Calculated properties

Crystal & Space group & Theory & K0 [GPa] \\
\hline
Y4O4TeF2 & I4/mmm & r2SCAN & 106 \\
ScH2Br & Pca21 & r2SCAN & 25 \\